BaCaZnN₂ in Cmcm | MACE-MPA-0 (machine-learned potential) | highest Gamma-point phonon wavenumber of the calculated cell: 676.4 1/cm
ZnGeHf₂O₆ in R3 | MACE-MPA-0 (machine-learned potential) | highest Gamma-point phonon wavenumber of the calculated cell: 759.2 1/cm
In₆P₄SbAs in Pm | GFN1-xTB (tight binding) | highest Gamma-point phonon wavenumber of the calculated cell: 336.8 1/cm
MgZnCdHgSe₄ in Pm | LDA | highest Gamma-point phonon wavenumber of the calculated cell: 308.1 1/cm | enthalpy of mixing ΔH_mix from the Pmm2 end members MgCd₂HgSe₄ and MgZn₂HgSe₄: 0.829 meV/atom
Cs₂PbGeIBr₅ in I4mm | PET-OMat-S (machine-learned potential) | highest Gamma-point phonon wavenumber of the calculated cell: 152.6 1/cm
half-Heusler ScPtBi | r2SCAN | highest Gamma-point phonon wavenumber of the calculated cell: 226.7 1/cm
TlGaTeSe in Ima2 | SevenNet-l3i5 (machine-learned potential) | highest Gamma-point phonon wavenumber of the calculated cell: 233.4 1/cm | enthalpy of mixing ΔH_mix from the I4/mcm end members TlGaTe₂ and TlGaSe₂: 4.395 meV/atom
T2-phase NaNbO₃ | PBEsol | highest Gamma-point phonon wavenumber of the calculated cell: 863.2 1/cm
SrTiO₃ in P4mm | PBEsol | highest Gamma-point phonon wavenumber of the calculated cell: 831.4 1/cm
high-temperature tetragonal NbPO₅ | PBEsol | highest Gamma-point phonon wavenumber of the calculated cell: 1146 1/cm
Mg₄Ag₃Au in Im3̄m | PBE+D4 (remark: doubtful) | highest Gamma-point phonon wavenumber of the calculated cell: 316.7 1/cm
Y₂Sc₂In₂GaN₇ in Imm2 | r2SCAN | highest Gamma-point phonon wavenumber of the calculated cell: 638.5 1/cm